DFT results

| Compound | System | Functional | Result |
|---|---|---|---|
| Cl-covered Si₀.₅Ge₀.₅(100)(2×1) (two Cl per dimer, one on each atom) | recoil ejection of GeCl from the surface, kick along the outward normal to the group GeCl as a whole, which has 1 Ge-Ge and 2 Ge-Si bonds to the surface and whose Ge lies 2.07 Å below the highest atom, 1.22 nm² cell at 0 K, one trajectory after a recoil of 7.664 eV | r2SCAN molecular dynamics | E_kin,⊥(GeCl) at t = 15.04 fs 6.76 eV; E_kin,⊥(GeCl) at t = 30.61 fs 4.94 eV; E_kin,⊥(GeCl) at t = 48.22 fs 3.38 eV; E_kin,⊥(GeCl) at t = 72.8 fs 2.51 eV; E_kin,⊥(GeCl) at t = 96.65 fs 1.99 eV; E_kin,⊥(GeCl) at t = 124.47 fs 1.52 eV |
| Cl/Ge(100)-(2×1) (two Cl per dimer, one on each atom) | recoil ejection of GeCl from the surface, T = 0 K, supercell area 1.28 nm², one trajectory following a 6.496 eV outward normal recoil of the whole GeCl species, with its Ge atom 2.03 Å deeper than the topmost atom and 3 Ge–Ge bonds to the surface | r2SCAN molecular dynamics | E_kin,⊥(GeCl) at t = 15.89 fs 5.70 eV; E_kin,⊥(GeCl) at t = 32.88 fs 4.05 eV; E_kin,⊥(GeCl) at t = 52.23 fs 2.80 eV; E_kin,⊥(GeCl) at t = 79.9 fs 2.14 eV; E_kin,⊥(GeCl) at t = 106.51 fs 1.71 eV; E_kin,⊥(GeCl) at t = 133.06 fs 1.33 eV |